We ran HSE06 on a (010) slab of orthorhombic MgCdZnTe3 [Imm2] (11.2 Å thick film) and found that its mean distance to the nearest neighbour is 2.711 Å, its distance between the film's outermost nuclei is 9.474 Å and its shortest distance between two atoms is 2.610 Å.

When a (001) film of Ca4Sn2N (about 7 Å thick (on the ordered crystal's own axes), with Sr for the outermost Ca) is calculated with MS-PBEl, the density of states within about 0.2 eV of the Fermi level is 0.677 states/eV per atom.

We ran HSE06 on tetragonal CaMg2CdTe2Se2 [I4/mmm] and found that its computed band gap is 1.21 eV.

When monoclinic BaCdTiSe4 [P21/m] is calculated with r2SCAN, the volume is 29.4 Å³/atom.

We ran PBEsol on CaMg3Hg4As4 [P1] and found that its density is 7.147 g/cm³, its mean distance to the nearest neighbour is 2.711 Å, its lattice constant a is 5.123 Å, its lattice constant b is 7.799 Å, its lattice constant c is 8.244 Å and its mean distance from Ca to its 9 nearest neighbours is 3.147 Å.

We ran HSE06 on monoclinic In2Al3P2As3 [Cm] and found that its computed widest gap near the Fermi level is 2.019 eV and its computed gap between filled and empty levels is 2.019 eV.

When W on the Ti site (site 1 of 2) in rhombohedral Ti4MoC5 [R-3m] (substituted fraction x = 1/16) is calculated with HSE06, the density of states within about 0.4 eV of the Fermi level is 0.220 states/eV per atom.

When cubic HfAuAl [F-43m] is calculated with PBEsol, the computed widest gap near the Fermi level is 0.658 eV and the computed gap between filled and empty levels is 0.658 eV.

We ran LDA on a (10-10) slab of trigonal MoVC2 [P-3m1] (12.4 Å thick film) and found that its work function is 4.85 eV.

We ran HISS+SOC on a film with its surfaces parallel to the (10-10) planes of Sc3RhCu2 (roughly 8 Å in thickness, corresponding to a {211} face of the cubic parent) and found that its density of states within about 0.2 eV of the Fermi level is 0.609 states/eV per atom.

When Rb2KTa3O9 [P3m1] is calculated with SOGGA11-X, the computed band gap is 5.67 eV.

When a (11-20) slab of trigonal MgPb2S2Se [P3m1] (6.1 Å thick film) is calculated with HSE06, the mean distance to the nearest neighbour is 2.591 Å, the distance between the film's outermost nuclei is 4.207 Å and the shortest distance between two atoms is 2.436 Å.

We ran HSE06 on the (110) surface of TiPdZnAl [F-43m] (8.7 Å film) and found that its computed band gap is 0.00 eV.

When NbAu2Zn3 [P4/mmm] is calculated with HSE06 (remark: doubtful: it includes the strain energy of another functional's geometry), the energy of formation is -0.18 eV/atom.

When the (110) surface of VRhSb [F-43m] (4.2 Å film) is calculated with HSE06, the density of states within about 0.2 eV of the Fermi level is 0.649 states/eV per atom, the spin polarisation near the Fermi level is 5.95 % and the largest spin moment on one atom is 2.061 μB.

When tetragonal LuZnSn2 [P4/nmm] is calculated with LDA, the density of states within about 0.2 eV of the Fermi level is 0.418 states/eV per atom.

We ran HSE06 on a neutral Li vacancy (site 2 of 2) in Li2AgMnCl6 [P1] (30-atom cell) and found that its computed widest gap near the Fermi level is 1.430 eV, its computed gap between filled and empty levels is 0.471 eV, its net spin moment of the cell is 11 μB and its largest spin moment on one atom is 3.892 μB.

We ran HSE06 on vanadium on the Zr site in cubic ZrRuNiIn [F-43m] (substituted fraction x = 1/8) and found that its substitution energy is 1.47 eV.

We ran PET-MAD-S 1.6 (machine-learned potential) on a (100) slab of tetragonal FrNa2AsS4 [I-42m] (10.8 Å thick film) and found that its surface energy is 0.26 J/m2.

When a neutral Sc vacancy defect (site 2 of 2) in rhombohedral ordered ScSe0.5S0.5 [R3m] (supercell size: 52 atoms) is calculated with HSE06 (remark: doubtful: the average over energy may be far from the value at the Fermi level itself, and can even change the other way), the density of states within about 0.4 eV of the Fermi level is 0.245 states/eV per atom.

When W3ReS2Se6 [Pm] is calculated with HSE06+D3(BJ), the density of states within about 0.4 eV of the Fermi level is 0.155 states/eV per atom.

We ran r2SCAN on a (110) slab of monoclinic Pb2HgO2Cl2 [C2/m] (11.0 Å thick film) and found that its computed smallest direct gap is 3.045 eV.

We ran PBEsol on orthorhombic SrPtO3 [Cmcm] and found that its energy of formation is -1.61 eV/atom.

We ran r2SCAN+SOC on orthorhombic YAu [Cmcm] and found that its density of states within about 0.2 eV of the Fermi level is 0.658 states/eV per atom and its mean Fermi velocity is 3.545 10⁵ m/s.

We ran r2SCAN+SOC on triclinic TiMo2W3PtAl [P1] and found that its computed band gap is 0.00 eV.

We ran r2SCAN on tetragonal YMnSiN [P4/nmm] (remark: doubtful: it includes the strain energy of another functional's geometry) and found that its energy of formation is -1.08 eV/atom.

When a film with its surfaces parallel to the (10-10) planes of IrPt2 (roughly 12 Å in thickness, corresponding to a {211} face of the cubic parent) is calculated with PBEsol, the computed band gap is 0.00 eV.

When Se substituting for S in AgCuS [Cmcm] (1 in 8) is calculated with r2SCAN, the lattice constant a is 3.946 Å, the lattice constant b is 6.829 Å, the lattice constant c is 8.247 Å, the mean distance from the doped site to its 5 nearest neighbours is 2.467 Å and the change in volume per atom is 1.007 %.

We ran optPBE-vdW on Au on the In site in B1 InAs (substituted fraction x = 1/27) (remark: doubtful: it includes the strain energy of another functional's geometry) and found that its substitution energy is 0.60 eV.

When Ca on the Mg site in wurtz-stannite MgCu2SiS4 (substituted fraction x = 1/4) is calculated with HSE06, the computed widest gap near the Fermi level is 3.085 eV and the computed gap between filled and empty levels is 3.085 eV. As measured, undoped MgCu2SiS4 (orthorhombic, Pmn21) has a band gap of 3.2 eV.

When a film with its surfaces parallel to the (110) planes of Ti3Co2Cu (approximately 8 Å thick, with Ru on the outermost Co sites) is calculated with r2SCAN, the computed band gap is 0.00 eV.

When Sn on the Sb site in rhombohedral ordered ScAs0.5Sb0.5 [R-3m] (substituted fraction x = 1/7) is calculated with r2SCAN, the lattice constant a is 3.984 Å, the lattice constant c is 20.04 Å, the mean distance from the doped site to its 6 nearest neighbours is 2.931 Å and the change in volume per atom is -0.020 %.